First-principles data

According to r²SCAN+rVV10, a (001)-oriented surface of orthorhombic GeBr2 (germanium dibromide) (No. 62) has an ionization energy of 6.11 eV.

According to r²SCANh, Lu12AuTa3O28 (P2) has a formation energy of -3.42 eV/atom.

At the the study of adsorption in HSE06+D4 (starting from r²SCAN+rVV10's structures) level, a (21-30)-oriented surface of hexagonal AcI3 (actinium iodide) (No. 194) shows an adsorption energy of CO by HSE06+D4 of -0.50 eV.

At the r2SCAN level, Nb2ReNi9 (C2/m) shows a calculated band gap of 0.00 eV.

According to r2SCAN, tetragonal BaCo2Ge2 (No. 139) has a volume of 20.2 Å³/atom.

At the r2SCAN level, NiIn8Te6 (Fm-3m) shows a net magnetic moment of 0.00 μB/atom.

At the r²SCAN+rVV10 level, orthorhombic Cs6Li5AlAs2Te2Se2 (No. 49) shows a formation energy of -1.15 eV/atom.

According to band alignment (HSE06, as a correction to r²SCAN), the (001) surface of Ca2AlTaO6 (P21/c) (against: SiC) (remark: from the mean of two faces 1.8 eV apart; about 1.9 eV more on a face of like energy) has a limiting barrier from cubic SiC by HSE06 at the most stable face of -0.10 eV.

According to r2SCAN, stannite-type CuZn2InSe4 has a formation energy of -0.70 eV/atom.

According to r2SCAN, the (10-11) surface of SrLa6ThZr6N14 (R-3) has a work function of 2.34 eV.

At the r²SCAN+U+rVV10 level, trigonal Mn13Ge2I24 (0001) (No. 147) shows a surface energy of 0.11 J/m2.

At the r2SCAN level, the (021) surface of HfZr2 (Cmcm) shows a work function of 3.82 eV.